Calculated properties

We ran HSE06 on an added Si atom (bonded to 3 N at 1.76 to 1.79 Å and 1 Si at 2.40 Å; 6.6 Å into the amorphous Si3N4 from the interface) at interstitial Si (charge 0; 6.6 Å into the amorphous Si3N4 from the interface) in a stack of SiO2 film on Si3N4 (remark: one small model of the interface; includes a wider rearrangement of the stack; a bond of the stack has broken) and found that its intrinsic-atomic-orbital (IAO) charge of Si (ground state) is 1.00 e.
We ran r2SCAN+rVV10 on the band of the bend of OH bonded to Si (mixed with the motion of the slab's own bonds; the higher in wavenumber of 2 such; one mode per cell) at the reacting site before the step O-H* + SiH2I2 → O-SiH2I* + HI on amorphous SiO2 with 4.1 OH/nm² (cell covering 1.5 square nanometres) (remark: one small patch, and a learned potential made the glass; less sure, as it couples to atoms that were held) and found that its share of the named motion in the band is 66 %.
We ran G0W0@ωB97X-D3(BJ)//ωB97X-D3(BJ) on gaseous MnI (name: manganese monoiodide) (remark: not checked against measurements) and found that its binding energy of occupied level 7 (counted from the highest, with levels of like energy grouped) is 14.4 eV and its binding energy of occupied level 8 (counted from the highest, with levels of like energy grouped) is 20.2 eV.
When Ta at an interstitial site in Al7BN8 (Cm, no. 8) (ordered phase of the alloy) is calculated with DD-RSH-CAM (remark: a lower state may be missing; spin-orbit coupling matters here, and is left out; less sure for a partly filled d or f shell; this method missed its lab check), the transition level above valence band (0/-1) is 3.69 eV and the transition level below conduction band (0/-1) is 2.21 eV.
We ran DD-r2SCAN on Ge on the Zr site next to Mg on the Zr site in monoclinic ZrO2 (most favourable atomic arrangement for each defect charge) (remark: not checked against measurements) and found that its relaxation volume (charge -2, Fermi level at the valence band top) is 0.3 Å³, its relaxation volume (charge -2, Fermi level at the conduction band bottom) is -0.4 Å³, its slope of the formation energy with tensile biaxial strain in the (001) plane (charge -2, Fermi level at the valence band top) is 141 meV/% and its slope of the formation energy with tensile strain under uniaxial stress along [100] (charge -2, Fermi level at the valence band top) is -83 meV/%.
We ran r²SCAN on the Mn-Mn pair (Mn on Ir's site) in Ir (Fm-3m) (108-site supercell, 4.72 Å apart, on lattice sites 4.72 Å apart, sharing 2 host neighbours, antiparallel moments) and found that its change in the relaxation volume on pairing is 0.0 Å³, its largest displacement of a host atom is 0.01 Å, its Bader charge of Mn is 0.99 e, its shortest Mn-Ir distance is 2.71 Å and its displacement of Mn off the lattice site is 0.00 Å.
When the reaction Mg* + PEt3(g) → Mg(PEt3)* at a top Mg atom (originally bonded to 5 F) on MgF2(110) surface (simulation cell with a 1.58 nm² cross-section parallel to the surface) is calculated with HSE06-D3(BJ)//r2SCAN+rVV10 (remark: not checked against measurements), the reaction energy of the ligand's uptake is -1.76 eV.
We ran r2SCAN+rVV10 on polar o-HfO2 co-doped on the cation sublattice with Ba (6.25%) and Mo (6.25%) (stress-free cell, one SQS of composition Hf28Ba2Mo2O64, uniform +P to -P reversal, polar ↔ spacer layers) (remark: not checked against measurements) and found that its switching barrier is 23.2 meV per formula unit, its energy of the reversed state relative to the start, with the dopants left in place is -9.8 meV per formula unit and its spontaneous polarization (half the charge switched along c) is 50.6 μC/cm².
We ran r²SCAN on an O atom (bonded to 2 In and 1 Ga; 2.37 Å from the defect) at an O vacancy (charge +2; the missing O was bonded to 4 In; nearest metals In at 1.8 Å, In at 2.3 Å, In at 2.5 Å, In at 2.8 Å and Ga at 3.5 Å) in amorphous indium-gallium oxide (2:1 In:Ga) (remark: not checked against measurements; a learned potential made the glass; includes a lasting rearrangement of the glass; without the cell's charged background, about 0.2 eV higher per unit of positive charge; with the core hole its sign may differ) and found that its initial-state O 1s binding-energy shift (relative to its element's mean in the defect-free film) is 0.29 eV and its initial-state O 1s binding-energy shift (relative to the same atom without the defect) is 0.65 eV.
When an N atom (bonded to 2 C and Mo, and to Hf of the surface) of intact adsorbed Mo(NMe2)4 on amorphous HfO2 with 6.7 OH groups/nm² (areal coverage of 0.84 per square nanometer) is calculated with HSE06 ΔSCF on r2SCAN+rVV10 geometries (remark: its lab check passed, but had no case like this; one small patch, and a learned potential made the glass; a lower magnetic state wasn't used; at best metastable, as a reacted form is lower), the core-level N 1s binding energy (from the vacuum level of the adsorbate-free surface, calibrated to one measured line) is 402.31 eV.
When the gas-phase ligand exchange Ti(N(CH3)2)2Cl2 + BH3 → TiH(N(CH3)2)2Cl + BH2Cl is calculated with collision-limit rate theory on PW6B95-D3(BJ)//ωB97X-D3(BJ) (remark: not checked against measurements; no saddle was found, and the real rate may be far lower), the log10 of an upper bound on the rate constant in cm³ molecule⁻¹ s⁻¹ (100 °C, high-pressure limit) is -21.5, the log10 of an upper bound on the rate constant in cm³ molecule⁻¹ s⁻¹ (200 °C, high-pressure limit) is -18.7, the log10 of an upper bound on the rate constant in cm³ molecule⁻¹ s⁻¹ (300 °C, high-pressure limit) is -16.8 and the log10 of an upper bound on the rate constant in cm³ molecule⁻¹ s⁻¹ (400 °C, high-pressure limit) is -15.5.
We ran PBE0-D3(BJ) on r2SCAN+rVV10 geometries on the reaction Ge-Se + HF → Ge-F + H-Se of one molecule with one Ge-Se bond in non-crystalline GeSe2 (attack on the Ge of an GeSe2 unit at one 2.44 Å bond chosen for a low saddle point, leaving Se shared by 2 Ge with a bridging angle of 94°) (remark: a learned potential made the glass; the attacked bond doesn't fully break) and found that its calculated gap of the cell at Γ (at the transition state) is 2.36 eV and its calculated gap of the cell at Γ (in the product) is 2.51 eV.
When the N vacancy at the perfect basal screw dislocation in AlN (P63mc, no. 186) (Burgers vector 1/3⟨11-20⟩, line along ⟨11-20⟩, core structure: shuffle set, in the middle of a six-membered ring, one defect per 12.4 Å of line) is calculated with r²SCAN (remark: not checked against measurements), the transition level above the bulk valence band (+3/+1, at the core) is 1.09 eV, the transition level above the bulk valence band (+1/0, at the core) is 2.84 eV, the transition level above the bulk valence band (0/-1, at the core) is 3.24 eV, the transition level above the bulk valence band (-1/-2, at the core) is 4.47 eV, the transition level above the bulk valence band (+3/+2, in the bulk) is 0.25 eV and the transition level above the bulk valence band (+2/+1, in the bulk) is 0.46 eV.
When zinc atom replacing hafnium in a free-standing 1T-HfS2 monolayer is calculated with r2SCAN+rVV10 (remark: a carrier spreads over the cell; one charge is never the lowest in HSE06 (negative U); such values missed their lab check), the transition level above valence band (0/-1) is 0.89 eV, the transition level below conduction band (0/-1) is 0.74 eV, the transition level relative to the vacuum level (0/-1) is -5.82 eV, the transition level above valence band (-1/-2) is 0.60 eV, the transition level below conduction band (-1/-2) is 1.02 eV and the transition level relative to the vacuum level (-1/-2) is -6.11 eV.
When the V_N + 2H defect close to the interface of Si3N4 on the polar faces of Al0.25Ga0.75N (Al0.25Ga0.75N(0001) metal face/a-Si3N4 interface 1, 1.2 Å into the Si3N4) is calculated with HISS (remark: one site in one model; the same calculation in HSE06 missed its lab check), the transition level above valence band of Al0.25Ga0.75N (+1/-1) is 4.06 eV.
We ran DD-r2SCAN on Be on Ga's site next to Li on Ga's site in beta-Ga2O3 (C2/m) (in its lowest form at each charge) (remark: the supercell may bias an open shell's anisotropy; not checked against measurements) and found that its lowest principal value of the elastic dipole (positive if it expands the crystal) (charge 0) is -15.3 eV, its middle principal value of the elastic dipole (positive if it expands the crystal) (charge 0) is -2.4 eV and its highest principal value of the elastic dipole (positive if it expands the crystal) (charge 0) is 8.2 eV.